When AlCu (space group Pmmm, #47) (on the lattice of PtAl) is calculated with HSE06, the density of states within about 0.2 eV of the Fermi level is 0.328 states/eV per atom. We ran r2SCAN on Hf4CO (space group P2/m, #10) and found that its density of states within about 0.2 eV of the Fermi level is 0.666 states/eV per atom, its shear modulus (Hill average) is 99.70 GPa, its Young's modulus (Hill average) is 250.8 GPa, its Poisson's ratio (Hill average) is 0.258, its longitudinal speed of sound in a polycrystal is 4.847 km/s and its transverse speed of sound in a polycrystal is 2.770 km/s. We ran HISS on V3WSi3Ge (space group Pm, #6) and found that its density of states within about 0.2 eV of the Fermi level is 0.426 states/eV per atom. When Nb4TiTaSi4 (space group P4/m, #83) is calculated with LDA (VWN), the density of states within about 0.2 eV of the Fermi level is 0.563 states/eV per atom. We ran r2SCAN on NiAs-type niobium monosulfide (+2% uniaxial strain along [1-100], other dimensions held) and found that its density of states within about 0.2 eV of the Fermi level is 0.657 states/eV per atom, its mean Fermi velocity is 5.323 10⁵ m/s, its energy relative to the unstrained cell is 4.643 meV/atom and its uniaxial stress, positive in tension is 4.960 GPa. When alpha′-InAg3 (space group Pm-3m, #221) is calculated with MS-PBEl, the density of states within about 0.2 eV of the Fermi level is 0.295 states/eV per atom and the mean Fermi velocity is 12.39 10⁵ m/s. When Mo2Ru3Ni (space group P3m1) (+2.25% shear strain between [11-20] and [1-100]) is calculated with OFR2, the density of states within about 0.2 eV of the Fermi level is 1.058 states/eV per atom. We ran PBEsol on AlIrLa (space group P-62m, #189) and found that its density of states within about 0.2 eV of the Fermi level is 0.748 states/eV per atom, its shear modulus (Hill average) is 35.20 GPa, its Young's modulus (Hill average) is 95.50 GPa, its elastic constant C11 is 138.6 GPa, its elastic constant C12 is 80.02 GPa and its elastic constant C13 is 101.1 GPa. When Cu2Te2Se (space group C2/m, #12) (on the lattice of Ag2Te2Se) is calculated with PBEsol, the density of states within about 0.2 eV of the Fermi level is 0.682 states/eV per atom. We ran HSE06 on ZrNiAl-type RuHfP (remark: doubtful: the average over energy may be far from the value at the Fermi level itself, and can even change the other way) and found that its density of states within about 0.2 eV of the Fermi level is 0.429 states/eV per atom. When LuCoC2 (space group Amm2) (+0.75% shear strain between [001] and [010]) is calculated with r2SCAN, the density of states within about 0.2 eV of the Fermi level is 0.364 states/eV per atom, the energy relative to the unstrained cell is 0.301 meV/atom and the shear stress is 1.135 GPa. We ran BLYP on dititanium nitride (space group R-3m, #166) (on the lattice of Hf2N) and found that its density of states within about 0.2 eV of the Fermi level is 1.068 states/eV per atom and its mean Fermi velocity is 2.364 10⁵ m/s. We ran r2SCAN on AlAg (space group P2/m, #10) and found that its density of states within about 0.2 eV of the Fermi level is 0.320 states/eV per atom, its Drude plasma energy (mean over directions) is 7.118 eV and its resistivity times mean free path, ρλ (mean over directions) is 10.24 10⁻¹⁶ Ω m². When Zr2B (space group R3m, #160) is calculated with r2SCAN, the density of states within about 0.2 eV of the Fermi level is 0.659 states/eV per atom. When Zn2Pd2MgBa (space group P-3m1, #164) is calculated with r2SCAN+SOC, the density of states within about 0.2 eV of the Fermi level is 0.412 states/eV per atom. When Cu3Ir4 (space group R3, #146) (at 20 GPa) is calculated with HSE12, the density of states within about 0.2 eV of the Fermi level is 0.546 states/eV per atom. We ran LDA on PdAgH3 (space group P63/mmc, #194) and found that its density of states within about 0.2 eV of the Fermi level is 0.136 states/eV per atom. When Zn3Cd2 (space group P-3m1, #164) (on the lattice of Au2Zn3) is calculated with HSE06, the density of states within about 0.2 eV of the Fermi level is 0.171 states/eV per atom. We ran HSE06 on Fe3Ni2 (space group Immm, #71) (remark: doubtful: it relaxed to a cell whose proportions differ from the given one's by over 8%) and found that its density of states within about 0.2 eV of the Fermi level is 0.324 states/eV per atom, its spin polarisation near the Fermi level is -35.33 % and its largest spin moment on one atom is 3.233 μB. In experiments on Fe0.6Ni0.4 (alloy, Fm-3m), the ordered moment is 2.44 μB (polycrystal, for Fe, 298 K, disordered, neutron scattering). When Mg2AuAg (space group Fm-3m) is calculated with LDA+SOC, the density of states within about 0.2 eV of the Fermi level is 0.266 states/eV per atom and the mean Fermi velocity is 12.38 10⁵ m/s. We ran N12 on Ti2MoAl3 (space group Cmmm) and found that its density of states within about 0.2 eV of the Fermi level is 0.688 states/eV per atom. When Ru2TiY (space group P4/mmm, #123) is calculated with r2SCAN, the density of states within about 0.2 eV of the Fermi level is 0.428 states/eV per atom, the mean Fermi velocity is 6.534 10⁵ m/s, the Drude plasma energy (mean over directions) is 5.706 eV, the Drude plasma energy (in the basal plane) is 5.819 eV, the Drude plasma energy (along c) is 5.473 eV and the resistivity times mean free path, ρλ (mean over directions) is 11.30 10⁻¹⁶ Ω m². When HfY2C3 (space group I4/mmm, #139) is calculated with revTPSS, the density of states within about 0.2 eV of the Fermi level is 0.617 states/eV per atom. We ran PBEsol on Au2ScHgSi2 (space group P-6m2, #187) (+4.5% biaxial strain in the (0001) plane, other dimensions held) and found that its density of states within about 0.2 eV of the Fermi level is 0.314 states/eV per atom, its energy relative to the unstrained cell is 54.20 meV/atom and its mean in-plane stress, positive in tension is 9.214 GPa.